First-principles data

Calculations on B incorporated on the O sublattice (B_O) in B-Ta2O5 (8f Wyckoff site, 2 Ta neighbours, mean distance 1.92 Å) with r2SCAN (remark: this charge state isn't settled) yield a boron Bader net charge at a total defect charge of -1 of 0.02 e.